PBE+U run on V3Ba3C2O12 (#189) finished: theoretical E_CBM − E_VBM over the mesh k-points only (may exceed the true Eg, taken as 0 if below 0.1 eV) = 0.00 eV
PBE run on Sc2V3Sn (P63/mmc) finished: theoretical E_CBM − E_VBM over the mesh k-points only (may exceed the true Eg, taken as 0 if below 0.1 eV) = 0.00 eV